DFT results

At the PBEsol+DMFT level, tetragonal Pt₂FeTi (P4/mmm) shows a max. long-lived d moment (PM state) of 1.807 Bohr magnetons and a max. instantaneous d moment of 2.363 Bohr magnetons. According to PBEsol+DMFT, the point defect Pb_{Co} in Heusler AlCo₂Nb (substitution level 1/16) has a max. long-lived d moment (PM state) of 0.653 Bohr magnetons and a max. instantaneous d moment of 1.722 Bohr magnetons. At the PBEsol+DMFT level, the (110) face of Heusler CuNi₂Sb (6.3-Å-thick slab) shows a max. long-lived d moment (PM state) of 0.083 Bohr magnetons, a max. instantaneous d moment of 0.947 Bohr magnetons and a m*/m_band of 1.360. At the PBEsol+DMFT level, monoclinic Fe₂BaF₈ (C2) shows a max. long-lived d moment (PM state) of 4.802 Bohr magnetons and a max. instantaneous d moment of 4.820 Bohr magnetons. According to PBEsol+DMFT, rhombohedral AlPtCoTi (R3m) has a max. long-lived d moment (PM state) of 1.234 Bohr magnetons and a max. instantaneous d moment of 1.655 Bohr magnetons. At the PBEsol+DMFT level, orthorhombic Co₂LaAsN (Cmcm) shows a max. long-lived d moment (PM state) of 0.412 Bohr magnetons, a max. instantaneous d moment of 1.523 Bohr magnetons and a m*/m_band of 1.612. At the PBEsol+DMFT level, the point defect In_{Pt} in monoclinic PtCuSr₃O₆ (C2/c) (substitution level 1/4) (remark: not the ground state) shows a max. long-lived d moment (PM state) of 0.770 Bohr magnetons and a max. instantaneous d moment of 0.927 Bohr magnetons. At the PBEsol+DMFT level, the (100) face of perovskite RuYO₃ (8.7-Å-thick slab) shows a max. long-lived d moment (PM state) of 0.796 Bohr magnetons and a max. instantaneous d moment of 1.496 Bohr magnetons. At the PBEsol+DMFT level, Ge substituting for Ga in MnAu2Ga (Fm-3m) (1 in 8) shows a max. long-lived d moment (PM state) of 3.828 Bohr magnetons and a max. instantaneous d moment of 3.920 Bohr magnetons. At the PBEsol+DMFT level, tetragonal Pt₂IrMn (P4/mmm) shows a max. long-lived d moment (PM state) of 3.575 Bohr magnetons and a max. instantaneous d moment of 3.752 Bohr magnetons. According to PBEsol+DMFT, the (100) face of orthorhombic CoRh₂W (Ama2) (8.5-Å-thick slab) has a max. long-lived d moment (PM state) of 0.636 Bohr magnetons, a max. instantaneous d moment of 1.574 Bohr magnetons and a m*/m_band of 1.591. At the PBEsol+DMFT level, the (112̄0) face of rhombohedral PtNiO₃ (R3̄) (10.3-Å-thick slab) (remark: not the ground state) shows a max. long-lived d moment (PM state) of 1.843 Bohr magnetons and a max. instantaneous d moment of 1.897 Bohr magnetons. According to PBEsol+DMFT, orthorhombic Co₅SrP₂ (Immm) has a max. long-lived d moment (PM state) of 0.422 Bohr magnetons, a max. instantaneous d moment of 1.437 Bohr magnetons and a m*/m_band of 1.647. At the PBEsol+DMFT level, V3S4 (P63/m) shows a max. long-lived d moment (PM state) of 0.392 Bohr magnetons, a max. instantaneous d moment of 1.866 Bohr magnetons and a m*/m_band of 1.449. According to PBEsol+DMFT, monoclinic Co₂La₄Mg₃ (P2/m) has a max. long-lived d moment (PM state) of 0.133 Bohr magnetons, a max. instantaneous d moment of 1.416 Bohr magnetons and a m*/m_band of 1.085. At the PBEsol+DMFT level, Ru4Ag2Cu5Ni (Cm) shows a max. long-lived d moment (PM state) of 0.466 Bohr magnetons, a max. instantaneous d moment of 1.590 Bohr magnetons and a m*/m_band of 1.443. At the PBEsol+DMFT level, hexagonal InPdTi (P6̄2m) shows a max. long-lived d moment (PM state) of 0.433 Bohr magnetons, a max. instantaneous d moment of 1.694 Bohr magnetons and a m*/m_band of 1.466. At the PBEsol+DMFT level, the point defect Rh_{Sr} in cubic FeSrO₃ (substitution level 1/7) shows a max. long-lived d moment (PM state) of 3.984 Bohr magnetons and a max. instantaneous d moment of 4.114 Bohr magnetons. According to PBEsol+DMFT, the point defect Fe_{Co} in tetragonal Pt₄Co (I4/mmm) (substitution level 1/5) has a max. long-lived d moment (PM state) of 2.851 Bohr magnetons and a max. instantaneous d moment of 3.021 Bohr magnetons. At the PBEsol+DMFT level, V substituting for Ta in Ta2PdS6 (C2/m) (25% V) shows a max. long-lived d moment (PM state) of 0.160 Bohr magnetons and a max. instantaneous d moment of 1.746 Bohr magnetons. At the PBEsol+DMFT level, monoclinic AgPdBr₆ (C2/m) shows a max. long-lived d moment (PM state) of 0.037 Bohr magnetons, a max. instantaneous d moment of 0.990 Bohr magnetons and a m*/m_band of 1.003. According to PBEsol+DMFT, Ni substituting for Mn in MnFeSi2 (Fm-3m) (1 in 8) has a max. long-lived d moment (PM state) of 0.170 Bohr magnetons and a max. instantaneous d moment of 1.726 Bohr magnetons. At the PBEsol+DMFT level, the point defect V_{Mn}⁰ (6-fold site) in orthorhombic Al₂Mn₃B₂ (Cmmm) (35-atom supercell) shows a max. long-lived d moment (PM state) of 1.965 Bohr magnetons and a max. instantaneous d moment of 2.544 Bohr magnetons. According to PBEsol+DMFT, YMoO3 (Pnma) (remark: not the ground state) has a max. long-lived d moment (PM state) of 2.651 Bohr magnetons and a max. instantaneous d moment of 2.848 Bohr magnetons.